Computed values

At the band alignment (HSE06, as a correction to r2SCAN) level, a (010) slab of scandium tantalate in No. 15 (atoms: as cut, against: SiC) shows an electron barrier height Φe from cubic SiC calculated with HSE06 of 0.97 eV, a HSE06 VBO for holes coming from cubic SiC of 2.23 eV and a limiting injection barrier from cubic SiC (HSE06) of 0.97 eV. At the r2SCAN meta-GGA level, the (31-1) surface of Sc2Zr2N3 in C2/m (remark: on (31−1), O next to Zr, H to Sc and Zr) shows a r2SCAN H2O* dissociation barrier of 0.23 eV and a TS energy for H2O bond scission calculated with the r2SCAN meta-GGA of -0.518 eV. According to r2SCAN meta-GGA, NbSn in Pnma has a bulk modulus K of 115 GPa. At the r2SCAN+rVV10 level, a (130) slab of Ba2La2Se5 in No. 63 shows a valence band maximum below the vacuum level of 4.31 eV. According to r2SCAN meta-GGA, In3Mg6Pd in No. 11 has a density of 4.72 g cm⁻³, an energy above the convex hull of competing phases of 35 meV atom⁻¹, an E_coh of 2.39 eV atom⁻¹ and a Fermi-level density of states of 0.35 per eV per atom. According to DD-r2SCANH with spin-orbit coupling, CaLu2O4 in Pnma has a computed band-gap energy of 6.44 eV. At the r2SCAN meta-GGA level, a (001) slab of strontium lutetium oxide in No. 63 shows a surface energy γ of 1.25 J m⁻². According to r2SCAN+rVV10, Pb27Ti2TaO33 in P1 has a computed band-gap energy of 0.00 eV. According to r2SCAN meta-GGA, As2Ni2Sr in No. 139 has an atomic volume of 18.1 Å³/atom. According to r2SCAN meta-GGA, a (110) slab of Co2FeGa3 in No. 123 has a ΔE_H2O* (r2SCAN) of -0.52 eV, a ΔE_NH3* (r2SCAN) of -0.90 eV and an adsorption energy of H2O relative to that of NH3 at the r²SCAN level of 0.381 eV. According to r2SCAN+U, Sr3Ca4Co4Ge(PO4)8 in P1 has a total magnetic moment per atom of 0.00 Bohr magnetons per atom. According to r2SCAN+rVV10, ZnAlSbTe in Pmm2 has a computed band-gap energy of 1.04 eV.